HSE06 gives the point defect S$_{\mathrm{P}}$ (next to 1 B) in B$_{3}$Ga$_{2}$P$_{5}$ (Imm2, No. 44) (sublattice concentration 1/15) a calculated largest energy gap near the Fermi level of 0.443 eV and a calculated energy of the lowest unoccupied state relative to the highest occupied state of 0.000 eV. r2SCAN predicts that CdZn$_{3}$Se$_{4}$ (cadmium zinc selenide) (I$\bar{4}$2m, No. 121) has a bulk modulus K of 62 GPa. r2SCAN predicts that a neutral H vacancy in ferroelectric RbH2PO4 (Fdd2) (32-atom cell, from the pure elements) has a defect formation enthalpy ΔH$_{f}$ of 3.08 eV. EAM (force field) predicts that the (10$\bar{1}$0) facet of Cu-Al compound Cu$_{5}$Al (P$\bar{6}$2m, No. 189) (d$_{slab}$ = 11.5 Å) has a surface energy of 1.53 J/m2.